DFT results

## orthorhombic Co6NbTa (No. 25)
DFT (r2SCAN) results
calculated SOC-corrected band gap: 0.00 eV

## orthorhombic Al2GaGe2IrSc3 (No. 38)
DFT (r2SCAN) results
calculated SOC-corrected band gap: 0.00 eV

## TaAl (Cmmm)
DFT (r2SCAN) results
calculated SOC-corrected band gap: 0.00 eV
experimental value: TaAl (phase not stated): band gap = 0 eV (metallic, no gap)

## Cs2Au2Tl2O (C2/m)
hybrid DFT (HSE06) results
calculated SOC-corrected band gap: 0.00 eV

## orthorhombic GaMg14Sn (No. 38)
DFT (r2SCAN) results
calculated SOC-corrected band gap: 0.00 eV

## tetragonal AgAu2Ni (No. 123)
DFT (r2SCAN) results
calculated SOC-corrected band gap: 0.00 eV

## Co5Pt (P4/mmm)
DFT (r2SCAN) results
calculated SOC-corrected band gap: 0.00 eV

## monoclinic FePd6Pt3 (No. 11)
DFT (r2SCAN) results
calculated SOC-corrected band gap: 0.00 eV

## TiTaZn (Cmme)
DFT (r2SCAN) results
calculated SOC-corrected band gap: 0.00 eV

## monoclinic GeSeTe2Y4 (No. 10)
r2SCAN+rVV10 results
calculated SOC-corrected band gap: 0.00 eV

## TlMnIn4S8 (R3m)
DFT (r2SCAN) results
calculated SOC-corrected band gap: 0.00 eV

## tetragonal Na2SbSe4Tl (No. 119)
hybrid DFT (HSE06) results
calculated SOC-corrected band gap: 0.00 eV